Calculated properties

formula	space group	theory	result
LaYB2N2	Amm2, orthorhombic	DFT-r2SCAN	density 5.85 g/cm³; energy above competing phases 142 meV/atom; cohesive energy 6.26 eV/atom; states at Fermi level 0.24 per eV per atom
NiPtP4	P21/c	DFT-r2SCAN	density 7.15 g/cm³; energy above competing phases 29 meV/atom; cohesive energy 4.57 eV/atom
ordered Ga0.5Al0.5Te	R3m, rhombohedral	r²SCAN+D4	density 4.71 g/cm³; energy above competing phases 2 meV/atom
ordered CsSn0.5Ge0.5Br3	P21/m, monoclinic	DFT-r2SCAN	density 3.88 g/cm³; energy above competing phases 16 meV/atom; cohesive energy 2.94 eV/atom